{"compound": "ordered AlP₀.₅As₀.₅", "space_group": "P3m1, No. 156", "method": "PBE", "a-axis lattice constant [Å]": 3.964, "cell length c [Å]": 13.02, "mass density [g/cm3]": 2.995, "mean nearest-neighbor separation [Å]": 2.417, "shortest P–X distance (X in the first shell) [Å]": 2.393, "maximum distance from P to its first-shell neighbors [Å]": 2.413}
{"compound": "Ru₃Pt", "space_group": "R3̄m, No. 166", "method": "PBEsol", "a-axis lattice constant [Å]": 2.684, "cell length c [Å]": 26.49, "mass density [g/cm3]": 15.03, "mean nearest-neighbor separation [Å]": 2.645, "shortest Pt–X distance (X in the first shell) [Å]": 2.684, "maximum distance from Pt to its first-shell neighbors [Å]": 2.763}